Computed values

Task: estimate the r2SCAN result for vacancy-assisted diffusion of substitutional nitrogen on oxygen sites in hexagonal La₂O₃ (charge state +1) (remark: this method missed its lab check).
Answer: migration barrier in the (0 0 1) plane 0.72 eV

Task: estimate the r2SCAN result for vacancy-assisted diffusion of substitutional scandium on aluminum sites in corundum Al₂O₃ (charge state -3) (remark: this method missed its lab check).
Answer: three-dimensional diffusion barrier 2.52 eV

Q: What does r2SCAN give for gold hopping between interstitial positions in rutile TiO₂ (charge state +3) (remark: The test that the top is a first-order saddle didn't settle)?
A: The migration barrier height along [0 0 1] is 0.87 eV and the upper-bound estimate of the three-dimensional migration energy barrier is 1.12 eV.

Q: What does RPA+ on HSE06's orbitals give for vacancy-assisted diffusion of substitutional tellurium on arsenic sites in GaAs (charge state +2) (remark: The guest and the vacancy have formal charges of one sign, so they may repel, and be kept together only by the definition; The lowest form's or the saddle's largest moves, in the smaller cell and then in HSE06, add up to over 0.8 Å, so HSE06's value is less sure; this method missed its lab check)?
A: The three-dimensional diffusion barrier is 2.75 eV.

Q: What does CCSD(T) embedded in RPA+ give for Ni migration by the interstitial mechanism in BN (zinc-blende, charge 0) (remark: this method missed its lab check)?
A: The three-dimensional diffusion barrier is 1.45 eV.

Q: What does HSE06 give for vacancy-assisted diffusion of substitutional zinc on calcium sites in fluorite-type CaF₂ (charge state -2) (remark: this method missed its lab check)?
A: The three-dimensional diffusion barrier is 1.67 eV.

Q: What does r2SCAN give for antimony hopping between interstitial positions in 4H-SiC (charge state +3) (remark: this method missed its lab check)?
A: The migration barrier in the (0 0 1) plane is 3.79 eV.

Q: What does HSE06 give for He migration by the interstitial mechanism in GaP (zinc-blende, charge 0)?
A: The three-dimensional diffusion barrier is 0.75 eV.

Task: estimate the HSE06 result for silicon hopping between interstitial positions in orthorhombic YF₃ (charge state 0).
Answer: migration barrier height along [0 1 0] 0.56 eV

Q: What does r2SCAN give for boron hopping between interstitial positions in ordered ferroelectric Hf₀.₅Zr₀.₅O₂ (charge state +3)?
A: The migration barrier height along [1 0 0] is 0.84 eV, the diffusion barrier in the (0 1 0) plane (upper limit) is 1.36 eV and the upper-bound estimate of the three-dimensional migration energy barrier is 2.67 eV.

Q: What does r²SCAN on a learned potential's paths give for silver hopping between interstitial positions in BaSr₂Ag₄ (space group Immm) (path: the easiest)?
A: The migration energy barrier is 0.21 eV.

Q: What does r²SCAN on a learned potential's paths give for Ba migration by the vacancy mechanism in Ba2CrNbS6 (space group C2/m) (charge: 2, path: the easiest)?
A: The migration energy barrier is 1.81 eV.

Task: estimate the CCSD(T) embedded in RPA+ result for silver hopping between interstitial positions in ordered zinc-blende Si₀.₅Ge₀.₅ (charge state +1) (remark: The region's orbitals weren't clearly set apart from the rest in both structures, so the two regions may not be alike; The program warned of embedding_orbital_count_uncertain).
Answer: three-dimensional diffusion barrier 0.35 eV

Q: What does HSE06 on a learned potential's paths give for vacancy-mediated copper self-diffusion in ordered CuInSe₁.₅S₀.₅ (space group C2) (ion charge: 1, path: the easiest)?
A: The migration energy barrier is 1.10 eV.

Q: What does HSE06 give for Ru migration by the interstitial mechanism in ZrO2 (monoclinic, charge +4, unpaired electrons: 2) (remark: this method missed its lab check)?
A: The E_mig for diffusion along [1 0 1] is 2.86 eV.

Task: estimate the HSE06 result for hydrogen hopping between interstitial positions in AlN (charge state -1) (remark: this method missed its lab check).
Answer: E_mig for diffusion along [0 0 1] 1.84 eV

Q: What does RPA+ on HSE06's orbitals give for carbon hopping between interstitial positions in tetragonal SnO (charge state -2) (remark: In r2SCAN a form with the displaced host atom further from the guest, or the host further rearranged, lies up to 0.8 eV below the lowest compact form; The program warned of gap_may_close; this method missed its lab check)?
A: The migration barrier in the (0 0 1) plane is 1.42 eV.

Task: estimate the HSE06 result for germanium hopping between interstitial positions in bixbyite Y₂O₃ (charge state 0).
Answer: three-dimensional migration energy 0.91 eV

Q: What does r²SCAN on a learned potential's paths give for vacancy-mediated nitrogen self-diffusion in AlTi₃N₄ (space group Pm3̄m) (path: the easiest)?
A: The migration energy barrier is 3.12 eV.

Q: What does RPA+ on r²SCAN's orbitals give for titanium hopping between interstitial positions in MgO (charge state +4) (remark: In r2SCAN another form that isn't compact lies up to 0.3 eV below the one that the barrier counts from; this method missed its lab check)?
A: The three-dimensional diffusion barrier is 2.52 eV.

Task: estimate the r2SCAN result for gallium hopping between interstitial positions in diamond-cubic C (charge state +1).
Answer: E_mig for diffusion along [0 1 1] 3.51 eV

Task: estimate the HSE06 result for beryllium hopping between interstitial positions in CdTe (charge state +2) (remark: this method missed its lab check).
Answer: three-dimensional diffusion barrier 0.78 eV

Q: What does HSE06 give for hydrogen hopping between interstitial positions in wurtzite BeO (charge state +1)?
A: The migration barrier in the (0 0 1) plane is 0.77 eV.

Task: estimate the HSE06 on a learned potential's paths result for vacancy-mediated fluorine self-diffusion in LaF₃ (space group P3̄c1) (ion charge: -1, path: the easiest).
Answer: migration energy barrier 0.07 eV